DFT results

We ran r2SCAN+rVV10 on an Nb adatom on substrate-free graphene with a 5/7-ring tilt grain boundary of misorientation 21.8° (at its adsorption site) (remark: the spin state depends on the k-mesh) and found that its Hirshfeld spin moment of Nb is 1.23 Bohr magnetons and its total spin moment M$_{tot}$ is 1 Bohr magnetons.